## orthorhombic Sc2SeS2 (#71)
r2SCAN results
lattice thermal conductivity in its best direction at 300 K by the Boltzmann equation in r2SCAN: 12.58 W/(m K)
rise in the lattice thermal conductivity in r2SCAN at 300 K with one isotope of each element: 1.55 %

## tetragonal ordered Hf0.5Zr0.5C (#123)
r2SCAN results
shear modulus: 184 GPa
Young's modulus: 438 GPa

## Ti8O13 (C2/m)
r2SCAN results
energy of formation: -3.21 eV/atom

## monoclinic CoMnV4O12 (#5)
Boltzmann equation in the hybrid HSE06 results
remark: without scattering by spins
ratio of the lattice thermal conductivity in HSE06 at 300 K in the best direction to that in the worst: 1.94
lattice thermal conductivity in HSE06 at 300 K in the worst direction: 1.84 W/(m K)
mean lattice thermal conductivity at 300 K by the Boltzmann equation in HSE06: 2.45 W/(m K)

## tetragonal CuGaTeO6 (#102)
r²SCAN+U results
calculated band gap: 0.91 eV

## TmAl2Ge2 (P-3m1)
r2SCAN results
volume: 20.2 Å³/atom

## trigonal K2ZrV2O8 (#147)
r²SCAN+U results
volume: 17.9 Å³/atom

## orthorhombic Tl2Ag2GeTe4 (#42)
r²SCAN+rVV10 results
volume: 29.6 Å³/atom

## monoclinic Bi3Sb2Te2 (#12)
r²SCAN+rVV10 results
spin polarisation of the current, negative for the minority spin: 0.00 %
root-mean-square Fermi velocity: 6.55 10⁵ m/s
lowest plasma frequency of any direction: 1.66 eV
resistivity times mean free path: 43.0 10⁻¹⁶ Ω m²
resistivity times mean free path, along the best axis: 29.2 10⁻¹⁶ Ω m²
resistivity times mean free path, along the worst axis: 102.7 10⁻¹⁶ Ω m²

## monoclinic BiSb3Se6 (#11)
derived from AMSET without the carriers' screening of phonons (r²SCAN's bands fitted to HSE06's, with spin-orbit coupling), and from the phonons' Boltzmann equation (r²SCAN+rVV10) results
peak figure of merit with electrons at 600 K for the lattice scaled from 300 K: 0.485

## alpha-MoSi2(101)
r²SCAN+rVV10 results
surface energy: 2.62 J/m2

## monoclinic Bi3AsTe3S3 (#8)
rev-vdW-DF2 results
volume: 29.1 Å³/atom

## GeTa2O6 (C2/c)
r²SCAN+rVV10 results
density: 7.87 g/cm³
energy above competing phases: 25 meV/atom
cohesive energy: 6.93 eV/atom

## tetragonal YPdAg2 (#139)
r²SCAN, with independent particles results
film's extinction coefficient k at 365 nm: 2.60
film's refractive index n at 365 nm: 2.37

## rhombohedral MgHfBr6 (#146)
r²SCAN+U with the gap of HSE06, with independent particles results
film's extinction coefficient k at 248 nm: 0.98
film's refractive index n at 248 nm: 2.44

## monoclinic NaCu3F7 (#15)
r²SCAN+U results
net moment: 0.00 μB/atom

## monoclinic Th2NiIr (#11)
r2SCAN results
shear modulus: 26 GPa
Young's modulus: 74 GPa

## tetragonal MgHgCd2Te4 (#121)
HSE06 results
calculated least direct gap: 1.60 eV

## Y3Rh6Ga5 (Pmmn)
r2SCAN results
highest vibration at Γ, without the longitudinal shift: 251 cm⁻¹
lowest optical vibration: 62 cm⁻¹
frequency of Y in step with its own copies: 145.4 cm⁻¹

## Zn5O2(AsO4)2 (P-1)
r²SCAN+U results
energy of formation: -1.60 eV/atom

## orthorhombic BaPdGe2 (#59)
r2SCAN results
net moment: 0.00 μB/atom

## hexagonal ZrAuCd (#194)
r2SCAN results
phonon-limited resistivity at 300 K: 32.1 μΩ cm

## orthorhombic In5As3S3 (#25)
r2SCAN results
lattice thermal conductivity along a at 300 K by the Boltzmann equation in r2SCAN: 7.42 W/(m K)
lattice thermal conductivity along b at 300 K by the Boltzmann equation in r2SCAN: 2.76 W/(m K)
lattice thermal conductivity along c at 300 K by the Boltzmann equation in r2SCAN: 4.78 W/(m K)
free path beyond which half of the heat is carried at 300 K by the Boltzmann equation in r2SCAN: 107.6 nm
mean lattice thermal conductivity with one isotope of each element at 300 K by the Boltzmann equation in r2SCAN: 5.00 W/(m K)
share of the heat-carrying phonons' scattering that is by four-phonon collisions at 300 K by the Boltzmann equation in r2SCAN: 28.9 %

## orthorhombic ordered Sr0.25Ca0.75O (#65)
HSE06 results
energy of formation: -2.91 eV/atom